First-principles data

Cd3Be2SSe4 [I-4m2], -1.5% equibiaxial strain in (001); GW (G0W0 from PBEsol); theoretical E_g: 1.74 eV
NiTi3S6 [R-3], -0.8% equibiaxial strain in (0001); PET-MAD-S 1.6 (machine-learned potential); E_strained − E_unstrained: 1.240 meV per atom; average of the two in-plane principal stresses (tension taken as positive): -1.483 GPa
Al4NiCo5Ti2 [I4/mmm], uniaxial strain ε = +1% along [001]; HISS (remark: doubtful: the cells may differ in a second way, such as a distortion that only some of them made, so their differences needn't come from the stated change); volume per atom: 11.5 Å³ per atom
Ag5Sc [C2/m]; HSEsol; theoretical E_g: 0.00 eV
AlPd7 [I4/mmm], +0.8% equibiaxial strain in (001); MEAM (force field); volume per atom: 14.4 Å³ per atom
K3SbO4 [Imm2]; HSE06; theoretical E_g: 3.91 eV
NiPtFe3Mn [Pmm2], under 5 GPa pressure; HSE12; theoretical E_g: 0.00 eV
ZnMgS2 [P3m1]; PET-MAD-S 1.6 (machine-learned potential); heat of formation: -1.33 eV per atom
ZnBa2O3 [Immm], uniaxial strain ε = +2% along [100]; PET-OMat-S (machine-learned potential); E_strained − E_unstrained: 1.975 meV per atom; longitudinal stress in uniaxial tension (+) or compression (−): 1.728 GPa
Ga2Zn3Ni3 [Pmmm]; r2SCAN; volume per atom: 12.4 Å³ per atom
Al8N4AsP3 [Cm], uniaxial strain ε = +1.5% along [010]; OFR2; theoretical smallest valence-to-conduction band gap at the same k-point: 0.189 eV
GaFe2Si [P4/mmm]; HSE06; theoretical E_g: 0.00 eV
CaCu5-type Co5Y, under uniaxial strain of +1.5% in the [11-20] direction, other dimensions fixed; PBEsol; density of states N(E) averaged over approximately E_F ± 0.2 eV: 1.536 states/eV per atom; spin polarization near E_F: -78.70 %; maximum site-projected spin moment: 1.588 μB; E_strained − E_unstrained: 2.057 meV per atom; longitudinal stress in uniaxial tension (+) or compression (−): 3.310 GPa [lab value: unstrained Co5Y (CaCu5 type, P6/mmm): ordered moment = 1.72 μB (for Co, 3g site, neutron diffraction)]
AgSbF4 [P4/mmm]; TASK; strong-absorption onset (α = 10 μm⁻¹): 5.460 eV; optical reflectance for 589 nm light: 6.979 %; refractive index at a wavelength of 589 nm: 1.718; extinction coefficient k at 589 nm: 0.000; refractive index at a wavelength of 193 nm: 2.079; extinction coefficient k at 193 nm: 1.096
LuPo (lutetium polonide) [R-3m]; PBEsol; mass per unit volume: 10.94 g/cm³; average nearest-neighbor distance: 3.101 Å; a-axis lattice constant: 4.092 Å; unit-cell edge length c: 12.06 Å; mean Lu-site bond distance (CN = 6): 3.101 Å
Si2GeO6 [C222]; r2SCAN; heat of formation: -2.60 eV per atom
beta-quartz silica; HSE06; theoretical E_g: 7.49 eV [lab value: SiO2 (phase not stated): band gap = 9.0 eV (indirect)]
alpha-silver gallium oxide, uniaxial strain ε = +0.8% along [0001]; PBEsol; E_strained − E_unstrained: 0.821 meV per atom; longitudinal stress in uniaxial tension (+) or compression (−): 3.131 GPa
Ag4SiGeS6 [P1]; B1WC; theoretical E_g: 1.93 eV
SnPSe [Pnna], -3% equibiaxial strain in (001); r²SCAN+rVV10; largest Sn–ligand distance in the first coordination shell: 2.562 Å; out-of-plane strain ε_⊥ for the (001) orientation: 3.372 %
Cr5Co [Cmmm]; r2SCAN (remark: doubtful); density of states N(E) averaged over approximately E_F ± 0.2 eV: 0.519 states/eV per atom; spin polarization near E_F: 77.81 %; Voigt–Reuss–Hill shear modulus: 117.3 GPa; Young's modulus (Voigt–Reuss–Hill average): 273.5 GPa; maximum site-projected spin moment: 2.510 μB; Poisson's ratio ν_H in the Hill approximation: 0.166
Ru2As2TeSe [P-1], same cell size and shape as Fe2As2TeSe; HSE06; theoretical smallest valence-to-conduction band gap at the same k-point: 1.839 eV
Co2Nb2SiGe [P-4m2]; PBEsol; volume per atom: 14.7 Å³ per atom
Pt4Ti2HfSb4 [C2]; r2SCAN; theoretical E_g: 1.00 eV